First-principles data

Compound	Symmetry	Theory	Calculated energy gap [eV]
HfP$_{2}$Sr	R$\bar{3}$m, rhombohedral	hybrid DFT (HSE06)	0.00